Calculated properties

Formula & Space group & System & Functional & Remark & Result \\
\hline
ordered Sn0.5Si0.5O2 & Cmmm & ε_biax = +1.6% in the (100) plane & rigid-ion Morse (force field) & - & cell volume per atom 10.3 Å3/atom \\
MoNbN2 & P-3m1 & - & DFT-r2SCAN & - & density of states N(E) averaged over approximately EF ± 0.2 eV 0.395 states/eV per atom; avg. Fermi velocity vF 6.091 10⁵ m/s \\
BiCu2S3 & P21/c & uniaxial strain ε = +1.5% along [100] & DFT-PBEsol & - & largest S–ligand distance in the first coordination shell 2.281 Å; strain averaged over the two transverse directions -0.472 % \\
ordered Sr0.5Ca0.5Zr0.5Ti0.5O3 & F-43m & - & SCAN & doubtful: it includes the strain energy of another functional's geometry & formation energy -3.52 eV/atom \\